Computed values

Task: estimate the PBEsol result for La2 Pt3 Zn3 (space group Amm2, #38).
Answer: density of states within about 0.2 eV of the Fermi level 0.576 states/eV per atom

Task: estimate the r2SCAN result for Ta2 W3 (space group R-3m, #166) (-4.5% uniaxial strain along [0001]).
Answer: density of states within about 0.2 eV of the Fermi level 0.510 states/eV per atom, energy relative to the unstrained cell 33.25 meV/atom and uniaxial stress, positive in tension -16.10 GPa

Q: What does r2SCAN give for Fe5 Pt2 Rh1 (space group I4/mmm, #139) (+2% biaxial strain in the (001) plane)?
A: The density of states within about 0.2 eV of the Fermi level is 0.814 states/eV per atom, the spin polarisation near the Fermi level is -68.03 % and the largest spin moment on one atom is 3.101 μB.

Task: estimate the PBEsol result for Ga2 N1 Sn2 Y2 (space group I4/mmm, #139).
Answer: density of states within about 0.2 eV of the Fermi level 0.362 states/eV per atom

Q: What does HSE06 give for Ag1 Hf1 Mg1 Zr1 (space group P4mm, #99)?
A: The density of states within about 0.2 eV of the Fermi level is 0.235 states/eV per atom and the mean Fermi velocity is 6.798 10⁵ m/s.

Q: What does HISS give for Ni1 Pr1 Si1 (space group P4/nmm, #129)?
A: The density of states within about 0.2 eV of the Fermi level is 0.525 states/eV per atom, the spin polarisation near the Fermi level is 15.78 % and the largest spin moment on one atom is 2.044 μB.

Task: estimate the LDA result for Ag1 Cl3 K1 (space group R-3c, #167) (+0.8% biaxial strain in the (0001) plane).
Answer: density of states within about 0.2 eV of the Fermi level 0.291 states/eV per atom, energy relative to the unstrained cell 0.484 meV/atom and mean in-plane stress, positive in tension 0.417 GPa

Q: What does PBEsol+SOC give for Rb3NiH6 (space group Fm-3m)?
A: The density of states within about 0.2 eV of the Fermi level is 0.319 states/eV per atom.

Q: What does PBEsol give for In1 Mn3 Pd4 (space group I4/mmm, #139) (at 4 GPa) (remark: not the ground state)?
A: The density of states within about 0.2 eV of the Fermi level is 0.477 states/eV per atom, the spin polarisation near the Fermi level is -34.21 %, the largest spin moment on one atom is 3.830 μB, the magnetocrystalline anisotropy (positive for an easy axis) is -0.078 meV/atom, the magnetocrystalline anisotropy per volume (positive for an easy axis) is -0.852 MJ/m³ and the orbital moment of the most magnetic element is 0.012 μB.

Task: estimate the r2SCAN result for Ga2 Mg1 Te4 (space group I422, #97) (at 4 GPa).
Answer: density of states within about 0.2 eV of the Fermi level 0.061 states/eV per atom

Q: What does r2SCAN+D3(BJ) give for Pt1 Te2 (space group P63mc, #186)?
A: The density of states within about 0.2 eV of the Fermi level is 0.316 states/eV per atom and the energy relative to the octahedral (1T) structure is 14.87 meV/atom.

Q: What does HSE06+D3(BJ) give for Te2 V1 (space group R3m, #160)?
A: The density of states within about 0.2 eV of the Fermi level is 0.130 states/eV per atom, the spin polarisation near the Fermi level is 89.01 % and the largest spin moment on one atom is 1.452 μB.